{"compound": "RaCaScBiO6", "space_group": "F-43m", "method": "hybrid DFT (HSE06)", "remark": "doubtful", "effective mass of electrons [m0]": 0.39}
{"compound": "Hf2Ag2ZnF14", "space_group": "No. 12", "method": "DFT (PBEsol)", "remark": "doubtful: the gap is so narrow that the bands may be inverted", "effective mass of electrons [m0]": 1.48}
{"compound": "C12H14N4O2", "space_group": "No. 14", "system": "under 1.5 GPa pressure", "method": "r²SCAN+D3(BJ)", "effective mass of electrons [m0]": 2.28}
{"compound": "TeSe3O", "space_group": "No. 1", "method": "DFT (PBEsol)", "effective mass of electrons [m0]": 0.78}
{"compound": "SnF4 (stannic fluoride)", "space_group": "No. 15", "method": "PBEsol+D3", "effective mass of electrons [m0]": 0.51}
{"compound": "AgLiZnGeTe4", "space_group": "No. 82", "method": "DFT (r2SCAN)", "effective mass of electrons [m0]": 0.25}
{"compound": "Pb4SrTe5", "space_group": "R-3m", "method": "DFT (PBEsol)", "effective mass of electrons [m0]": 0.16}
{"compound": "AlGaS2", "space_group": "No. 8", "method": "TASK", "remark": "doubtful", "effective mass of electrons [m0]": 0.55}
{"compound": "Zn3SeTe2", "space_group": "No. 21", "method": "DFT (PBEsol)", "effective mass of electrons [m0]": 0.05}
{"compound": "PbTe (lead monotelluride)", "space_group": "No. 63", "method": "rev-vdW-DF2", "effective mass of electrons [m0]": 0.19, "lab value": "PbTe (halite, Fm-3m): electron mass 0.21 m_e (density-of-states)"}
{"compound": "C12H24N2S2", "space_group": "No. 2", "system": "under 1.5 GPa pressure", "method": "r²SCAN+rVV10", "effective mass of electrons [m0]": 3.14}
{"compound": "InGaO3", "space_group": "Cmc21", "system": "+1% biaxial strain in the (010) plane", "method": "rev-vdW-DF2", "effective mass of electrons [m0]": 0.20}
{"compound": "C14F8S2", "space_group": "P21/c", "method": "rVV10", "effective mass of electrons [m0]": 3.84}
{"compound": "Pb3MgS4", "space_group": "No. 25", "method": "DFT (r2SCAN)", "effective mass of electrons [m0]": 0.21}
{"compound": "Ag2InGaO4", "space_group": "P312", "method": "MVS", "effective mass of electrons [m0]": 0.34}
{"compound": "BiSF", "space_group": "P3m1", "method": "rev-vdW-DF2", "effective mass of electrons [m0]": 0.43}
{"compound": "ZnSiO3 (zinc metasilicate)", "space_group": "No. 155", "method": "PBEsol+D3", "effective mass of electrons [m0]": 0.32}
{"compound": "NiAs-type baria", "system": "under 12 GPa pressure", "method": "DFT (PBEsol)", "effective mass of electrons [m0]": 0.45, "lab value": "BaO (phase not stated) at ambient pressure: electron mass 0.59 m_e (600 K, Hall mobility)"}
{"compound": "GaAl3BP5", "space_group": "No. 160", "system": "-0.5% equibiaxial strain in (10-10)", "method": "DFT (PBEsol)", "effective mass of electrons [m0]": 0.22}
{"compound": "Pb2SiS4 (lead thiosilicate)", "space_group": "No. 40", "method": "TM", "effective mass of electrons [m0]": 0.94}
{"compound": "C2F6Hg2O6Se2", "space_group": "No. 2", "system": "under 1.5 GPa pressure", "method": "HSE06+D3", "remark": "doubtful", "effective mass of electrons [m0]": 1.13}
{"compound": "Hf5SnN8", "space_group": "F-43m", "method": "hybrid DFT (HSE06)", "effective mass of electrons [m0]": 0.39}
{"compound": "Rb2KAu3Bi2", "space_group": "R-3m", "system": "+3% shear strain between [0001] and [11-20]", "method": "DFT (PBEsol)", "effective mass of electrons [m0]": 0.24}
{"compound": "CI3F3Si", "space_group": "No. 12", "system": "under 1.5 GPa pressure", "method": "HSE06+D3", "effective mass of electrons [m0]": 0.99}